DFT results

HSE run on monoclinic GePbSi₂C₃Sn (space group Cm, no. 8) (remark: doubtful) finished: calculated smallest direct gap = 0.747 eV
GGA-PBEsol run on tetragonal ZnCdO₂ (space group P4/mmm, no. 123), uniaxial strain ∥ [001]: +3.6%, transverse dimensions constant finished: density of states within about 0.2 eV of the Fermi level = 0.085 states/eV per atom, energy relative to the unstrained cell = 9.066 meV/atom, uniaxial stress, positive in tension = 6.572 GPa
r²SCAN run on MgIn2GeN4 (space group I-42m), -1.5% biaxial strain in the (100) plane finished: lowest optical phonon at the zone centre (negative if imaginary) = 143.6 cm⁻¹
GGA-PBEsol run on cubic Be₄IrIn (space group F-43m, no. 216) finished: volume = 10.5 Å³ per atom
PET-OMAD-S (machine-learned potential) run on tetragonal HgZn₄Te₅ (space group I-4, no. 82) finished: shear modulus (Hill average) = 20.22 GPa, Young's modulus (Hill average) = 53.05 GPa, elastic constant C11 = 68.93 GPa, elastic constant C12 = 32.96 GPa, elastic constant C13 = 38.80 GPa, elastic constant C33 = 63.78 GPa
DFT-LDA run on tetragonal Rb₂HgSe₂ (space group I4/mmm, no. 139) finished: volume = 38.5 Å³ per atom
PET-MAD-S 1.6 (machine-learned potential) run on tetragonal Na₂BF₅ (space group I4₁/amd, no. 141) finished: shear modulus (Hill average) = 18.57 GPa, Young's modulus (Hill average) = 47.64 GPa, elastic constant C11 = 54.62 GPa, elastic constant C12 = 24.40 GPa, elastic constant C13 = 28.37 GPa, elastic constant C33 = 57.94 GPa
r²SCAN run on cubic RuCu₇ (space group Fm-3m, no. 225) finished: resistivity at 300 K = 16.3 μΩ cm
PET-OMat-S (machine-learned potential) run on Hf2VW (space group Fm-3m) finished: longitudinal speed of sound in a polycrystal = 3.781 km/s, transverse speed of sound in a polycrystal = 1.777 km/s, elastic Debye temperature = 225.0 K
HSE run on tetragonal TaRhIr₂ (space group P4/mmm, no. 123) finished: density of states within about 0.2 eV of the Fermi level = 0.248 states/eV per atom, mean Fermi velocity = 7.800 10⁵ m/s
rVV10 run on trigonal tin dioxide (SnO₂) (space group P-3m1, no. 164) (remark: without LO-TO splitting) finished: highest zone-center phonon frequency = 474 cm⁻¹ [expt.: SnO2 (rutile, P42/mnm): highest zone-centre phonon 782 cm⁻¹ (single crystal, B2g)]
DFT-LDA run on rhombohedral InAl₃P₃Sb (space group R3m, no. 160) (remark: without LO-TO splitting) finished: highest zone-center phonon frequency = 445 cm⁻¹
GGA-PBEsol run on tetragonal NaKS (space group P4/nmm, no. 129) (remark: doubtful) finished: hole mass (harmonic mean over directions) = 1.705 m_e
GGA-PBEsol run on monoclinic ZnCd₃SSe₂Te (space group Cm, no. 8), uniaxial strain ε = +1% along [010] finished: energy relative to the unstrained cell = 0.405 meV/atom, uniaxial stress, positive in tension = 0.480 GPa
HSE12s run on half-Heusler TiIrAs finished: mean electron effective mass = 0.32 electron masses
r²SCAN run on tetragonal AlB₄P₄Sb (space group I-4, no. 82) finished: formation energy = -0.25 eV per atom